Formula, Space group, System, Functional, Remark, Result
4H-silicon carbide, "P63mc, no. 186", "Cr incorporated on the Si sublattice (Cr_Si), 4H polytype, charge -1, spin 3/2, on the quasi-cubic site of Si, about Cs symmetry, nucleus: Si with 4 C at 1.85 to 1.91 Å, 3.12 Å from the atom with the most spin, mean of 2 alike", HSE, the isotropic part lacks core polarization, ²⁹Si Fermi contact term -9.97 MHz; A_dip(²⁹Si) (A∥ = A_iso + 2A_dip) -0.72 MHz
gaseous ZrMe2, -, name: dimethylzirconium, B2GP-PLYP-D3(BJ)//ωB97X-D3(BJ), not checked against measurements; spin-contaminated, anion vertical electron detachment energy (VEDE) 0.63 eV